Computed values

compound, symmetry, method, result
Ba2Cu4BiSb3, No. 115, DFT-r2SCAN, Bi quadrupolar coupling constant CQ (absolute value) 753 MHz; highest pure quadrupole resonance frequency of bismuth 125 MHz
Sr2In3Ge2, No. 12, DFT-r2SCAN, Ge quadrupolar coupling constant CQ (absolute value) 30.5 MHz; highest pure quadrupole resonance frequency of germanium 4.83 MHz
LaIn(AsO4)2, No. 82, DFT-r2SCAN, In quadrupolar coupling constant CQ (absolute value) 67.7 MHz; highest pure quadrupole resonance frequency of indium 11.3 MHz
Rb4OCl, No. 15, r2SCAN+rVV10, Cl quadrupolar coupling constant CQ (absolute value) 1.47 MHz; highest pure quadrupole resonance frequency of chlorine 0.744 MHz
MnPd14Sb, P4/mmm, DFT-r2SCAN, Sb quadrupolar coupling constant CQ (absolute value) 42.4 MHz; highest pure quadrupole resonance frequency of antimony 12.7 MHz
CaV(CO3)2, No. 148, r2SCAN+U, V quadrupolar coupling constant CQ (absolute value) 0.037 MHz; highest pure quadrupole resonance frequency of vanadium 0.008 MHz; electric field gradient Vzz at C 2.97 ×10²¹ V/m²; C quadrupolar asymmetry parameter ηQ 0.00; electric field gradient Vzz at O 12.3 ×10²¹ V/m²; O quadrupolar asymmetry parameter ηQ 0.90
BaSrSn, Pnma, DFT-r2SCAN, Sr quadrupolar coupling constant CQ (absolute value) 15.5 MHz; highest pure quadrupole resonance frequency of strontium 2.57 MHz; electric field gradient Vzz at Sn 1.89 ×10²¹ V/m²; Sn quadrupolar asymmetry parameter ηQ 0.77
La2Pt4ZnAl3, No. 115, DFT-r2SCAN, Zn quadrupolar coupling constant CQ (absolute value) 9.15 MHz; highest pure quadrupole resonance frequency of zinc 2.75 MHz
BaCuSn2, No. 63, DFT-r2SCAN, Cu quadrupolar coupling constant CQ (absolute value) 4.97 MHz; highest pure quadrupole resonance frequency of copper 2.83 MHz
TlYGeTe3, No. 11, r2SCAN+rVV10, Ge quadrupolar coupling constant CQ (absolute value) 22.4 MHz; highest pure quadrupole resonance frequency of germanium 3.64 MHz
LiBaClF2, No. 63, DFT-r2SCAN, Ba quadrupolar coupling constant CQ (absolute value) 42.1 MHz; highest pure quadrupole resonance frequency of barium 21.3 MHz; electric field gradient Vzz at Cl -1.54 ×10²¹ V/m²; Cl quadrupolar asymmetry parameter ηQ 0.84; Cl quadrupolar coupling constant CQ (absolute value) 3.04 MHz; highest pure quadrupole resonance frequency of chlorine 1.69 MHz
BaZnAm2O5, No. 140, DFT-r2SCAN, Zn quadrupolar coupling constant CQ (absolute value) 16.8 MHz; highest pure quadrupole resonance frequency of zinc 4.96 MHz